{"compound": "O_i defect in amorphous In-Ga oxide, cation ratio In:Ga = 1:2", "system": "peroxide dumbbell when relaxed at charge 0, O–Ga bonds of 1.90/2.05 Å at one end and 1.97/2.01 Å at the other, ε_F at CBM, vs. ½O2", "method": "HSE06 hybrid DFT", "remark": "a learned potential made the glass; not checked against measurements, and a related check on crystals missed; a single hole may be bound too weakly; one site in one model", "formation energy in charge state -1 [eV]": 0.43}
{"compound": "interstitial F in amorphous Ga-Zn oxide (Ga:Zn = 1:5)", "system": "at a site where it rests at charge -1 as a fluoride ion, with F bonded to Zn at 1.98 Å, Zn at 2.08 Å, Fermi level at the conduction band minimum, against ½F2", "method": "r2SCAN meta-GGA", "remark": "a learned potential made the glass; not checked against measurements; one site in one model", "formation energy in charge state -1 [eV]": -3.01}